Calculated properties

Q: What does PBEsol ΔSCF on r2SCAN+rVV10 geometries give for a surface Hf atom (bonded to 6 O, and to O of the adsorbate; 1.6 Å below the adsorbate-free surface's top heavy atom) beside the adsorbed product of the step O-H* + Ir(acac)3 → O-Ir(acac)2* + Hacac on hydroxylated monoclinic HfO₂(1̄11) surface (2.3 terminal OH/nm², 2.3 bridging OH/nm²) (θ = 0.76 nm⁻²) (remark: its lab check passed, but had no case like this; its calibration, in a metal, may not carry over; the product may have lower forms; less sure for a transition metal in a compound)?
A: The EB(Hf 4f7/2) (adsorbate-free surface E_vac = 0, calibrated to one experimental line) is 21.07 eV.

Task: estimate the r2SCAN+rVV10//rev-vdW-DF2 result for Mo(C₆H₆)₂(g) + 3 N₂H₄(g) → Mo(s) + C₆H₆(g) + 6 HCN(g) + 6 H₂(g) (remark: this method missed its lab check, putting depositions too far uphill).
Answer: electronic reaction energy ΔEr 6.64 eV, Gibbs free energy of reaction at 200 °C and 1 bar partial pressure of each gas -1.31 eV, Gibbs free energy of reaction at 300 °C and 1 bar partial pressure of each gas -2.62 eV and Gibbs free energy of reaction at 400 °C and 1 bar partial pressure of each gas -3.94 eV

Q: What does HSE06 + one-dimensional multiphonon theory give for Mg on the Ti site in tetragonal strontium titanium trioxide [I4/mcm] (net magnetization 1 μB (q = -1), 0 μB (q = -2)) (remark: one charge is never the lowest (negative U); depends on the cell's size; may include a distortion of the host itself; such values missed their lab check badly, and real capture can be far faster)?
A: The σn (direct multiphonon, 300 K, q = -1) is 4.4e-21 cm², the σn (direct multiphonon, 150 K, q = -1) is 4.3e-22 cm², the σn (direct multiphonon, 450 K, q = -1) is 3e-20 cm², the electron capture coefficient Cn at 300 K by direct multiphonon capture, initial charge state -1 is 5.1e-14 cm³/s and the activation energy of the electron capture cross-section near 300 K, charge state -1 is 0.12 eV.

Task: estimate the rev-vdW-DF2 result for Al(CH3)3 adsorbed on Al-terminated D023-ZrAl3(110) (remark: some starts fell apart, so it may be short-lived).
Answer: adsorption-induced change in zero-point energy 0.03 eV, net adsorbate charge (Bader partitioning of the electron density) -1.06 e, work function change upon adsorption at one adsorbate per 1.47 nm² -0.26 eV and highest harmonic vibrational frequency of the adsorbate 3001 cm-1

Q: What does CCSD(T)//ωB97X-D3(BJ) give for gaseous TiF3(NH3) (name: amminetrifluorotitanium) (remark: not checked against measurements; this method's vertical and adiabatic electronic energies are in an impossible order, so at least one is poor)?
A: The vertical electron affinity is 0.17 eV.

Q: What does HISS give for V_Si near the SiO₂/Si(111) interface (4.0 Å into Si from interface 1, 4-fold Si-coordinated site) (remark: one site in one model; a nearby site is lower; a lower state of another sort isn't counted; the same calculation in HSE06 missed its lab check)?
A: The E(+1/0) − EV, with EV of Si is 0.13 eV and the E(0/-1) − EV, with EV of Si is 1.05 eV.

Task: estimate the r2SCAN with a full core hole result for an O atom (neighbours In at 2.00 Å (which has 5 O), In at 2.07 Å (6 O), In at 2.09 Å (5 O)) in underdense amorphous InGaZnO₄ of density 4.75 g/cm³ (defect-free, melt-quenched sample 5, broadened by 1 eV, energy scale aligned to the experimental peak of ZnO) (remark: not checked against measurements; a learned potential made the glass).
Answer: O K-edge absorption intensity at the top of peak 1 of 3 (as a cross section) 0.92 Mb, O K-edge XANES peak height (absolute cross section, 2nd of 3 peaks) 0.65 Mb and oxygen K-edge X-ray absorption cross section at peak 3 of 3 0.68 Mb

Q: What does r2SCAN on HSE06 geometries give for the N–Si complex (N_P–Si_Ga) in zinc-blende gallium monophosphide (charge 0, spin 1/2, about Cs symmetry, nucleus: Si with 1 N at 1.83 Å and 3 P at 2.32 to 2.33 Å, part of the defect and with the most spin) (remark: probably depends on the cell's size)?
A: The ∫(ρ↑ − ρ↓) dV over the atom's Voronoi cell is 0.113 electrons.

Q: What does r2SCAN on HSE06 geometries give for the Cl–F complex (Cl_O–F_O) in corundum (aluminum(III) oxide) (spin-1/2 center with charge +1 and roughly C1 symmetry) (remark: this charge is never the stable one)?
A: The sum of Al atomic spin populations is 0.53 electrons, the sum of Cl atomic spin populations is 0.02 electrons, the sum of F atomic spin populations is 0.15 electrons and the sum of O atomic spin populations is 0.30 electrons.

Task: estimate the r2SCAN result for a free-standing 0.87 nm diameter [111] nanowire of cubic ruthenium monosilicide [Pm3̄m] (periodic Ru₁₂Si₁₂ cell of 24 atoms, current parallel to the wire at 300 K, weighted by atomic-sphere projections).
Answer: ballistic conductance fraction at undercoordinated sites 90.0 %

Q: What does transition-state theory with Eckart tunneling on PBE0-D3(BJ)//ωB97X-D3(BJ) give for the gas-phase oxidative addition of CH₃OH to Ir(Me-amd)(CO) to give IrH(Me-amd)(CH₃O)(CO) (Me-amd: N,N'-dimethylacetamidinate) (remark: the same calculation in ωB97M-V missed its lab check on rates; overstated, as the saddle lies below the reactants; may be far slower at low pressure)?
A: The log10(k∞/cm³ molecule⁻¹ s⁻¹) at 100 °C is -9.5, the log10(k∞/cm³ molecule⁻¹ s⁻¹) at 200 °C is -10.1, the log10(k∞/cm³ molecule⁻¹ s⁻¹) at 300 °C is -10.9 and the log10(k∞/cm³ molecule⁻¹ s⁻¹) at 400 °C is -11.4.

Task: estimate the HSE06 on r2SCAN geometries result for InN (space group P6_3mc) doped with 8.9×10²⁰ cm⁻³ of O replacing 2.78% of the N atoms (neutral dopants arranged periodically, fixed undoped r2SCAN cell, without spin-orbit interaction) (remark: this method missed its lab check).
Answer: theoretical doping-induced change in the separation of the host-like conduction and valence band edges -0.129 eV

Task: estimate the DD-r2SCAN result for the Sn–vacancy complex (Sn_Si–V_Si) in α-quartz silicon(IV) oxide [P3₂21] (net magnetization 0 μB (q = 0), 1 μB (q = -1)) (remark: a lower electronic state was found; the same atoms are lower as another defect; such values missed their lab check).
Answer: E(q = 0, Req of q = -1) − E(q = 0, Req of q = 0) 4.50 eV and E(q = -1, Req of q = 0) − E(q = -1, Req of q = -1) 3.67 eV

Q: What does HSE06 ΔSCF on r2SCAN+rVV10 geometries give for an F atom (in F5Mo; bonded to Mo; one of 3 alike) of reacted MoF6 (split into F5MoO (with O from the slab, on Zn) and F (on Zn)) on wurtzite ZnO(101̄0) face after fluorination to 11.9 F atoms per nm² (θ = 0.75 nm⁻²) (remark: its lab check passed, but had no case like this; the surface is metastable, as it has a lower form; other products may be lower; less sure, as electrons probably drifted into a level that the hole pulls down)?
A: The EB(F 1s) (adsorbate-free surface E_vac = 0, calibrated to one experimental line) is 692.13 eV.

Task: estimate the optB88-vdW//rev-vdW-DF2 result for *CHCHCCHCHCHCC → *CHCHCCCHCHCC + *H over Rh(100) (remark: not checked against measurements).
Answer: reaction energy with each species adsorbed separately 0.28 eV

Task: estimate the r2SCAN result for an O atom (bonded to 4 In; 3.77 Å from the defect) at two interstitial H from a split H2 (charge 0; as one H on metal and a hydroxyl; the metals nearest to either H are In at 1.7 Å, In at 2.7 Å, In at 2.8 Å, In at 2.9 Å and In at 3.2 Å) in amorphous In2O3 (remark: such values missed their lab check; a learned potential made the glass; includes a lasting rearrangement of the glass).
Answer: NQCC C_Q for ¹⁷O -1.72 MHz and quadrupolar asymmetry 0.57

Task: estimate the r2SCAN+rVV10 with HSE06 band edges result for Mn on Cd's site in zinc-blende CdTe [F-43m] (remark: this method missed its lab check).
Answer: stable dopant charge state q (the only one) 0.00 e

Q: What does harmonic transition-state theory on optB88-vdW//rev-vdW-DF2 give for Hf(NH₃)I₂* dissociation to Hf(NH₂)I₂* + H* on the HfN(100) surface exposing both Hf and N (remark: the same calculation in rev-vdW-DF2 missed its lab check on barriers; the barrier may be too low, as DFT didn't follow the whole path)?
A: The base-10 logarithm of the forward reaction rate constant in s⁻¹ at 200 °C is 7.6, the base-10 logarithm of the forward reaction rate constant in s⁻¹ at 300 °C is 8.4, the base-10 logarithm of the forward reaction rate constant in s⁻¹ at 400 °C is 9.0 and the log10 of the reverse rate coefficient in s⁻¹ per surface site at 300 °C, for unit coverages of the reacting species is -4.4.

Q: What does transition-state theory on r2SCAN+rVV10 give for one Ti adatom on the W(110) surface biaxially compressed by 3% (remark: not checked against measurements)?
A: The Γ_hop per path in the easiest direction at 25 °C is 65000 s⁻¹, the Γ_hop per path in the easiest direction at 100 °C is 2.3e+06 s⁻¹, the Γ_hop per path in the easiest direction at 250 °C is 1.3e+08 s⁻¹ and the Γ_hop per path in the easiest direction at 400 °C is 1.3e+09 s⁻¹.

Task: estimate the harmonic transition-state theory on optB88-vdW//rev-vdW-DF2 result for the reaction H2O* → OH* + H* on Ru(10-15) precovered with 2.4 Me-amd per nm² (1.69 nm² cell, Me-amd: N,N'-dimethylacetamidinate) (remark: the same calculation in rev-vdW-DF2 missed its lab check on clean surfaces' barriers).
Answer: base-10 logarithm of the forward reaction rate constant in s⁻¹ at 200 °C 7.3, base-10 logarithm of the forward reaction rate constant in s⁻¹ at 300 °C 8.2, base-10 logarithm of the forward reaction rate constant in s⁻¹ at 400 °C 8.9 and log10 of the reverse rate coefficient in s⁻¹ per surface site at 300 °C, for unit coverages of the reacting species 1.9

Task: estimate the optB88-vdW//rev-vdW-DF2 result for the reaction CHCCHCHCO* → CHCHCCH* + CO* on Ir(100) (remark: not checked against measurements).
Answer: reaction energy with each species adsorbed separately -0.89 eV

Q: What does r2SCAN+rVV10 on rescaled r2SCAN geometries give for C trapped at a vacancy of Si in Mo3Si [Pm-3n] (C next to 6 Mo, including the vacancy's formation, C taken from CH4 with release of H2, removed Si referred to the pure element) (remark: not checked against measurements)?
A: The heat of solution without zero-point correction is 5.98 eV and the E_sol incl. r2SCAN ZPE is 5.36 eV.

Task: estimate the harmonic transition-state theory on rev-vdW-DF2 result for the reaction CCCC* → 2 C2* on Sc/Si-terminated ScSi(010) (axes c < a < b) (remark: this method missed its lab check on barriers).
Answer: base-10 logarithm of the forward reaction rate constant in s⁻¹ at 200 °C 5.3, base-10 logarithm of the forward reaction rate constant in s⁻¹ at 300 °C 6.5, base-10 logarithm of the forward reaction rate constant in s⁻¹ at 400 °C 7.3 and log10 of the reverse rate coefficient in s⁻¹ per surface site at 300 °C, for unit coverages of the reacting species 2.8

Q: What does rev-vdW-DF2 give for the band of the Hf-Si stretch of Si bonded to three Ge and Hf (mixed with the motion of the slab's own bonds; one mode per cell) at the reacting site after the step Si-H* + HfCl4 → Si-HfCl3* + HCl on hydrogen-terminated Si₀.₅Ge₀.₅(100) (2×1 reconstruction, one hydrogen atom at each end of every dimer) (cell covering 1.2 square nanometres) (remark: one random arrangement of the alloy; the product may have lower forms)?
A: The mean bond length ⟨r⟩ of the stretching bonds is 2.642 Å.